{"compound": "Hg2STe", "space_group": "P-4m2", "system": "-0.5% biaxial strain in the (001) plane", "method": "GGA-PBEsol", "strain energy E_s [meV atom⁻¹]": 0.194, "direction-averaged in-plane stress σ_ip (positive for tension) [GPa]": -0.209}
{"compound": "10H-SiC", "space_group": "P3m1", "system": "+1.2% biaxial strain in the (0001) plane", "method": "SevenNet-l3i5 (machine-learned potential)", "strain energy E_s [meV atom⁻¹]": 4.607, "direction-averaged in-plane stress σ_ip (positive for tension) [GPa]": 5.784}
{"compound": "Ge2MoCrTe6", "system": "sheet, -1% biaxial strain in its plane", "method": "PET-OMat-S (machine-learned potential)", "strain energy E_s [meV atom⁻¹]": 1.607, "mean in-plane stress (σ_xx + σ_yy)/2 (negative in compression) [N/m]": -0.620}
{"compound": "HfZrTiN3", "space_group": "I4mm", "system": "+1.5% (100) biaxial strain", "method": "SevenNet-l3i5 (machine-learned potential)", "strain energy E_s [meV atom⁻¹]": 6.437, "direction-averaged in-plane stress σ_ip (positive for tension) [GPa]": 6.008}